ordered AlAs0.5Sb0.5 (Cm, No. 8) by DFT-PBEsol → wavenumber of the lowest-lying optical phonon at the Brillouin zone centre (negative if imaginary) 48.71 cm^-1
niobium carbide (110) surface (F-43m, No. 216), thickness t = 3.4 Å by PW91 → density of states N(E) averaged over approximately EF ± 0.2 eV 1.013 states/eV per atom
YSc2InN4 (100) surface (I-4m2, No. 119), thickness t = 9.2 Å by DFT-PBEsol → VBM depth below vacuum 3.76 eV
CuAl2-type Ta2Ni (101) surface, thickness t = 5.8 Å by DFT-PBE → work function φ 4.16 eV
IrCoNiSi6 (100) surface (Imm2, No. 44), thickness t = 7.6 Å by DFT-PBEsol → mean nearest-neighbour distance 2.316 Å, z_max − z_min of the slab's atomic positions 5.818 Å, min. internuclear distance 2.280 Å
antimony selenide (Pnma, No. 62), atomically thin sheet, 1L nanosheet by PBE+D3(BJ) (remark: doubtful) → hole effective mass (harmonic mean over directions) 0.528 m0
Sb2S3 (R-3m), sheet, 2 layers by optB88-vdW → electron affinity (EA) 5.32 eV
Hg2SeTe (R3m), Al substituting for Hg (next to 3 Se and 1 Te), 1 in 14 by DFT-PBE → calculated highest occupied to lowest unoccupied eigenvalue gap 0.000 eV
ordered InGa0.5Al0.5O3 (P-6m2, No. 187), neutral indium-site vacancy (V_In), 30-atom supercell, elemental reference states by MACE-MPA-0 (machine-learned potential) → defect formation energy 7.70 eV
rhombohedral BiI3 (R-3) by revTPSS → hole effective mass (harmonic mean over directions) 1.251 m0
2H-tungsten ditelluride, atomically thin sheet, 1L nanosheet by HSE06@PBE → calculated VBM–CBM gap 1.53 eV [lab value: WTe2 (1T'): band gap = 0.06 eV (monolayer, film, epitaxial, approximate, spin-orbit gap, STS and ARPES)]
In4AlGaP3As3 (Cm, No. 8) by DFT (LDA) → mixing energy relative to In4Ga2P3As3 and In4Al2P3As3 in the P1 structure -1.692 meV per atom
NiPt (R-3m), (10-10) surface, 3.9 Å film by PET-OMat-S (machine-learned potential) → surface energy γ 1.96 J m-2
Ti2NbN3 (I4/mmm) by DFT-PBEsol → heat of formation -1.71 eV/atom
Y2CH2 (11-20) surface (P-3m1, No. 164), thickness t = 3.6 Å by revPBE → electron affinity (EA) 1.48 eV
ordered W0.5Mo0.5Te2 (Cm, No. 8), atomically thin sheet, 1L nanosheet by r2SCAN+D3(BJ) → calculated VBM–CBM gap 1.16 eV